Formula & Symmetry & System & Functional & Remark & Result \\
\hline
Sb2S2Te & R-3m & +0.75% biaxial strain in the (0001) plane & PBEsol+D3 & - & volume 25.4 Å³ per atom \\
Na2Cu2ZrSe4 & C2/m & - & SevenNet-0 (machine-learned potential) & - & lowest optical phonon at the zone centre (negative if imaginary) 42.17 cm⁻¹ \\
Al5N2P2As & R3m & - & DFT-r2SCAN & without LO-TO splitting & highest zone-center phonon frequency 725 cm⁻¹ \\
D019 Ir$_3$Mo & - & biaxially strained by +0.75% in the (0001) plane & DFT-r2SCAN & without LO-TO splitting & highest zone-center phonon frequency 217 cm⁻¹ \\